Computed values

[DFT (PBEsol)] KO3Br (space group P2_1/m): ⟨d⟩ from the Br site to its 3 NNs = 1.676 Å
[DFT (PBEsol)] CsS3Br (space group R3m), cell parameters taken from CsS3Cl (remark: doubtful): ⟨d⟩ from the Br site to its 3 NNs = 2.892 Å
[r2SCAN+rVV10] CoTeBr (space group P21/m): ⟨d⟩ from the Br site to its 3 NNs = 2.512 Å